Computed values

V11Mo [Immm], (001)-oriented surface, 19.0 Å thin film by PBEsol -> density of states within about 0.2 eV of the Fermi level 1.551 states/eV per atom
Ti3Cu4Si2 [P-62m] by PBEsol -> density of states within about 0.2 eV of the Fermi level 0.467 states/eV per atom, shear modulus (Hill average) 87.56 GPa, Young's modulus (Hill average) 222.8 GPa, elastic constant C11 265.0 GPa, elastic constant C12 97.59 GPa, elastic constant C13 126.2 GPa
orthorhombic SrNbO3, (100)-oriented surface, 5.7 Å thin film by PBEsol (remark: doubtful) -> density of states within about 0.2 eV of the Fermi level 0.415 states/eV per atom
Zr3GaN [Cmcm] by PBEsol -> density of states within about 0.2 eV of the Fermi level 0.611 states/eV per atom, shear modulus (Hill average) 92.77 GPa, Young's modulus (Hill average) 231.4 GPa, Poisson's ratio (Hill average) 0.247, longitudinal speed of sound in a polycrystal 6.240 km/s, transverse speed of sound in a polycrystal 3.615 km/s
Zr3Fe2Au [P4/mmm], (101)-oriented surface, 8.9 Å thin film by HSE06 -> density of states within about 0.2 eV of the Fermi level 0.639 states/eV per atom
Zr5Rh4Cu [P4/mmm], (110)-oriented surface, 9.3 Å thin film by r²SCAN+SOC -> density of states within about 0.2 eV of the Fermi level 0.755 states/eV per atom
Y2HfGa2 [P4/mbm], (100)-oriented surface, 7.3 Å thin film by HSE06 -> density of states within about 0.2 eV of the Fermi level 0.700 states/eV per atom
Mn2Co4Ga2C, (101) film, about 8 Å thick (on the ordered crystal's own axes), with Ni for the outermost Co by r²SCAN -> density of states within about 0.2 eV of the Fermi level 0.430 states/eV per atom, spin polarisation near the Fermi level 3.76 %, largest spin moment on one atom 3.462 μB
Hf4AuZnC2 [P-6m2], (11-20)-oriented surface, 4.9 Å thin film by PBEsol -> density of states within about 0.2 eV of the Fermi level 0.786 states/eV per atom
Ru5Pt2 [Immm], (010)-oriented surface, 9.5 Å thin film by vdW-DF -> density of states within about 0.2 eV of the Fermi level 1.309 states/eV per atom
InSn2 [I4/mmm] by LDA -> density of states within about 0.2 eV of the Fermi level 0.531 states/eV per atom
CaIrSn3 [I4mm] by WC -> density of states within about 0.2 eV of the Fermi level 0.374 states/eV per atom
IrO3 [R-3c], (11-20) surface, 4.8 Å film by PBEsol -> density of states within about 0.2 eV of the Fermi level 0.425 states/eV per atom
SnGe2 [I41/amd] by LDA -> density of states within about 0.2 eV of the Fermi level 0.092 states/eV per atom
InB2P2As [P3m1] by PBEsol -> density of states within about 0.2 eV of the Fermi level 0.221 states/eV per atom, shear modulus (Hill average) 42.12 GPa, Young's modulus (Hill average) 109.9 GPa, elastic constant C11 144.3 GPa, elastic constant C12 25.54 GPa, elastic constant C13 86.71 GPa
Zr3Mn2Zn [P4/mmm], (101) surface, 12.1 Å film by PBEsol -> density of states within about 0.2 eV of the Fermi level 0.893 states/eV per atom, spin polarisation near the Fermi level -8.13 %, largest spin moment on one atom 3.468 μB
La5RuSn2, (010) slab, thickness t ≈ 12 Å (ordered-cell indices) by HSE06 -> density of states within about 0.2 eV of the Fermi level 0.768 states/eV per atom
SrAgCu2Sb2 [P-3m1], (10-10)-oriented surface, 7.6 Å thin film by WC -> density of states within about 0.2 eV of the Fermi level 0.456 states/eV per atom
Sc2RuNi [P4/mmm], (110)-oriented surface, 11.2 Å thin film by PBEsol -> density of states within about 0.2 eV of the Fermi level 0.672 states/eV per atom
Nb4AuSiC2 [P-6m2], (11-20)-oriented surface, 6.3 Å thin film by HSE06 -> density of states within about 0.2 eV of the Fermi level 0.348 states/eV per atom
Ti5Rh4Pt [P4/mmm] by HSE06 -> density of states within about 0.2 eV of the Fermi level 0.688 states/eV per atom
Sc6Zn5Sn [Cmmm], (010)-oriented surface, 21.3 Å thin film by r²SCAN -> density of states within about 0.2 eV of the Fermi level 0.900 states/eV per atom
Ta2Se [P4/nmm], sheet, 2 layers by HSE06+D3(BJ) -> density of states within about 0.2 eV of the Fermi level 0.551 states/eV per atom
SrAuBi2, (100) slab, thickness t ≈ 7 Å (ordered-cell indices) by SCAN+rVV10 (remark: doubtful) -> density of states within about 0.2 eV of the Fermi level 0.605 states/eV per atom
CaPdGa2Ge [I4mm], (100) surface, 4.1 Å film by r²SCAN (remark: doubtful) -> density of states within about 0.2 eV of the Fermi level 0.425 states/eV per atom
Ti2Nb [I4/mmm], (001)-oriented surface, 17.5 Å thin film by HSE06 -> density of states within about 0.2 eV of the Fermi level 1.232 states/eV per atom
VPd2Au [R3m], (11-20)-oriented surface, 8.3 Å thin film by PBEsol -> density of states within about 0.2 eV of the Fermi level 0.913 states/eV per atom
SrRh2Zn, (11-20) slab, thickness t ≈ 11 Å (ordered-cell indices) by HISS -> density of states within about 0.2 eV of the Fermi level 0.336 states/eV per atom
Fe3Al2Ge [P63/mmc], (10-10)-oriented surface, 4.2 Å thin film by HSEsol -> density of states within about 0.2 eV of the Fermi level 0.155 states/eV per atom, spin polarisation near the Fermi level 36.06 %, largest spin moment on one atom 2.921 μB
AgInSeTe [R3m] by HSE06 -> density of states within about 0.2 eV of the Fermi level 0.188 states/eV per atom, mean Fermi velocity 3.175 10⁵ m/s
AuCu3-type UPb3 by LDA (remark: not the ground state) -> density of states within about 0.2 eV of the Fermi level 2.627 states/eV per atom, mean Fermi velocity 1.414 10⁵ m/s, spin polarisation near the Fermi level 65.36 %, largest spin moment on one atom 2.134 μB; vs experiment: ordered moment 1.7 μB (AuCu3 type, for U, neutron diffraction or Mössbauer)
EuAl2Ge2 [P-3m1], (11-20) surface, 8.4 Å film by r²SCAN -> density of states within about 0.2 eV of the Fermi level 0.180 states/eV per atom, spin polarisation near the Fermi level 87.32 %, largest spin moment on one atom 6.933 μB